{"formula": "O2 on the fluorinated β-Ga2O3(010) surface carrying 2.9 terminal and 8.7 bridging F atoms per nm²", "case": "coverage 0.73 per nm², intact", "xc": "r²SCAN+rVV10", "remark": "the surface is metastable, as it has a lower form", "closest bonding distance of adsorbate O to surface Ga [Å]": 2.53, "largest change in oxygen-oxygen bond length on adsorption [Å]": -0.001}